First-principles data

Na<sub>3</sub>H<sub>6</sub>TaO<sub>7</sub> [R3] by r2SCAN meta-GGA (remark: doubtful: it includes the strain energy of another functional's geometry) → E<sub>f</sub> -1.7 eV/atom
PbTi2HfO6 [R32] by SevenNet-0 (machine-learned potential) → E<sub>f</sub> -2.5 eV/atom
Re2S3Se [P3m1, No. 156] by PBE+D3(BJ) → E<sub>f</sub> -0.3 eV/atom
Mg3CO [Cmme] by DFT (PBE) → E<sub>f</sub> -0.4 eV/atom
Ni2PI [R-3m] by MACE-MPA-0 (machine-learned potential) (remark: doubtful: it relaxed to a cell whose proportions differ from the given one's by over 8%) → E<sub>f</sub> -0.1 eV/atom
Eu2SmRu6Sn5 [Immm] by PBE+U → E<sub>f</sub> -0.2 eV/atom
K2SnF4 [I4/mmm] by DFT (PBEsol) → E<sub>f</sub> -2.5 eV/atom
NbWSi<sub>4</sub> [Cmmm] by r2SCAN+rVV10 (remark: doubtful: it includes the strain energy of another functional's geometry) → E<sub>f</sub> -0.4 eV/atom
VCo<sub>2</sub>Au [P6<sub>3</sub>mc] by DFT (PBE) → E<sub>f</sub> 0.3 eV/atom
TaWC [P3m1] by r2SCAN meta-GGA (remark: doubtful: it includes the strain energy of another functional's geometry) → E<sub>f</sub> -0.4 eV/atom
N-phase NaNbO<sub>3</sub> by rSCAN (remark: doubtful: it includes the strain energy of another functional's geometry) → E<sub>f</sub> -2.6 eV/atom; vs measured: NaNbO3 (Pbcm): formation enthalpy = -1315.9 kJ/mol, or -2.7277 eV/atom (298 K)
ordered Sn<sub>0.5</sub>Ge<sub>0.5</sub>Se<sub>2</sub> [P-3m1] by MACE-MPA-0 (machine-learned potential) (remark: doubtful: it includes the strain energy of another functional's geometry) → E<sub>f</sub> -0.2 eV/atom